DFT results

At the HSE06 level, the (-401) twin interface in beta-Ga2O3 (remark: from thin grains and few k-points, so it can be tenths of an eV off; the two grains' band edges are offset, which narrows the gap) shows a calculated Eg of 3.58 eV, a topmost occupied level with respect to the bulk VBM of 0.28 eV and a lowest unoccupied level relative to the bulk CBM of -0.08 eV.

At the optB88-vdW//rev-vdW-DF2 level, CH4 adsorbed on Rh(211) (remark: the same calculation in rev-vdW-DF2 missed its lab check) shows a surface binding energy of the adsorbate, Eb (negative if bound) of -0.25 eV.

At the scalar-relativistic r2SCAN level, an isolated neutral P–Ta atom pair (for the lowest state found, signed by the polarity of the tantalum end) shows an electric dipole moment at an internuclear distance of 0.25 Å of 3.90 D, an electric dipole moment at an internuclear distance of 0.3 Å of 2.98 D, an electric dipole moment at an internuclear distance of 0.35 Å of 1.29 D, an electric dipole moment at an internuclear distance of 0.4 Å of -0.98 D, an electric dipole moment at an internuclear distance of 0.45 Å of 0.65 D and an electric dipole moment at an internuclear distance of 0.5 Å of 2.65 D.

At the RPBE level, off-center Ar on the Mo site in molybdenum disilicide (MoSi2) [I4/mmm, tetragonal] (remark: not checked against measurements; may not be converged with the cell's size) shows a relative formation energy of Ar (most stable site = 0) under extreme Mo-rich conditions, at which a native defect forms at no energy cost of 6.03 eV, a relative formation energy of Ar (most stable site = 0) under extreme Si-rich conditions, at which a native defect forms at no energy cost of 0.00 eV and a defect formation energy relative to the lowest-energy Ar site, with chemical potentials halfway between their extremes of 2.02 eV.

At the transition-state theory on HSE06-D3(BJ)//r2SCAN+rVV10 level, the reaction aniline → NHPh* + H* (by N-H scission) on a-Al2O3 with 7.2 F/nm² (1.11 nm² surface unit cell, gas-phase pressure of 10 Pa) (remark: r2SCAN+rVV10 missed its lab check on sticking probabilities; includes a rearrangement of the surface; one patch of a glass that a learned potential made; the product can fall back, so it assumes a further step that takes 1 s; the slab has a lower form; with estimated vibrations) shows a log10 of the net rate per site in s⁻¹ at 150 °C, ignoring competing reactions of -18.7, a log10 of the net rate per site in s⁻¹ at 250 °C, ignoring competing reactions of -15.1, a log10 of the net rate per site in s⁻¹ at 350 °C, ignoring competing reactions of -12.7 and a log10 of the net rate per site in s⁻¹ at 450 °C, ignoring competing reactions of -11.3.

At the LAK on r2SCAN geometries level, an O atom (bonded to 2 In and 1 Ga; 2.94 Å from the defect) at interstitial H (charge -1; as H on metal; nearest metals In at 1.8 Å, In at 1.9 Å, Ga at 3.1 Å, In at 3.2 Å and In at 3.4 Å) in amorphous In-Ga-O with In:Ga = 3:1 (remark: such values missed their lab check; a learned potential made the glass; usually not the lowest form at this charge; includes a lasting rearrangement of the glass) shows a ¹⁷O quadrupolar coupling constant C_Q of 4.25 MHz.

At the r2SCAN+rVV10 level, the reaction SiCl3* + H* → SiCl2* + HCl(g) (elimination from an adsorbed fragment; the group's Cl leaves with the other site's H, and its Si atom bonds to that site) at neighbouring atoms of two dimers in one row (Ge-SiCl3 and Ge-H) on otherwise H-terminated Si(001)-(2×1) (2.36 nm² simulation cell) shows a d(Cl–H) at the TS (bond formed) of 1.43 Å, a d(Si–Ge) at the TS (bond formed) of 3.11 Å, a R(Si-Cl) in the transition-state geometry, bond broken of 2.66 Å, a R(Ge-H) in the transition-state geometry, bond broken of 2.02 Å and a lower bound on the imaginary frequency of the transition state of 401 cm^-1.

At the PBEsol level, the band of the O-H stretch of hydrogen-bonded OH bonded to Si (one mode per cell) at the reacting site after the step O-HfCl3* + NH3 → O-HfCl2(NH2)* + HCl (earlier: HfCl4 binds at O-H and loses Cl as HCl) on hydroxylated (101) face of α-cristobalite SiO2 with 4.9 OH nm⁻² present as single silanols (slab model with a cell area of 1.6 nm²) (remark: the product may have lower forms) shows a mean bond distance of the stretching bonds of 1.026 Å.

At the r²SCAN level, HfO2 (polar orthorhombic Pca2₁) doped with Sr on 3.12% of the cation sublattice and charge-balanced by vacancies on 1.56% of O sites ((111) film, +2% epitaxial strain, one Hf31SrO63 SQS supercell) (remark: not checked against measurements) shows an εr^S (static, mean) of 24.5, a through-thickness static dielectric constant at fixed strain of 22.7, a mean optical dielectric constant of 4.64, a static dielectric constant along the long a axis at fixed strain of 20.9, a static dielectric tensor component ε22 at constant strain of 26.1 and an ε33^S (static, polar axis c) of 26.4.

At the LC-ωPBE-D3(BJ)/SMD//B3LYP-D4 with no outer waters level, the reaction [SiF3(OH)2]⁻ + HF ⇌ [SiF4(OH)]⁻ + H2O in aqueous solution (remark: not checked against measurements, and ωB97M-V/SMD's mean absolute error on binding constants is 8.1 log units) shows a log_10 K (25 °C) of 6.7.

According to r2SCAN with HSE06 band edges, the As_O defect in t-hafnium oxide (remark: an unsure finite-size correction; the host's gap may be too narrow; this method missed its lab check) has a (+7/+5) thermodynamic transition level above the valence band edge of 3.05 eV and a (+7/+5) thermodynamic transition level below the conduction band edge of 3.31 eV.

According to LDA on r2SCAN+rVV10 geometries, a shorted capacitor of polar (Pca21) Hf0.5Zr0.5O2 (001) between Mo(110) electrodes (8 cation planes thick, ordered alloy, bcc Mo strained to fit the film, abrupt single-domain model, polarization counted from cubic fluorite, with 1/6 O removed for each outermost cation at its top interface, polarized toward the top interface) (remark: not checked against measurements; includes any change in the interface's reconstruction) has an uncorrected reaction energy for oxygen loss from the stoichiometric interface, referred to O2 at 0 K of 4.45 eV per O removed.